DFT results

Calculations on the surface reaction CFO_ads → CO_ads + F_ads on single-crystal Rh(211) with harmonic transition-state theory on rev-vdW-DF2 (remark: this method missed its lab check on barriers; the saddle is mainly another motion than the bond's breaking) yield a decadic logarithm of the forward rate coefficient in s⁻¹ at 200 °C of 9.1, a decadic logarithm of the forward rate coefficient in s⁻¹ at 300 °C of 9.8, a decadic logarithm of the forward rate coefficient in s⁻¹ at 400 °C of 10.3 and a log10 of the backward rate constant in site⁻¹ s⁻¹ at 300 °C and unit coverages of -1.2.